Simulation summary

When an In atom (bonded to 5 O; 3.25 Å from the defect) at interstitial H (charge -1; as a hydroxyl; nearest metals In at 2.5 Å, In at 2.6 Å, In at 2.6 Å, In at 2.7 Å and In at 3.0 Å) in amorphous In2O3 is calculated with HSE06 on r2SCAN geometries (remark: such values missed their lab check, which had only other elements; a learned potential made the glass; it may ionize in a larger cell; metals trap two of the electrons, and in HSE06 such forms are almost never as stable as charge +1; includes a lasting rearrangement of the glass), the quadrupole coupling C_Q of ¹¹⁵In is 258 MHz.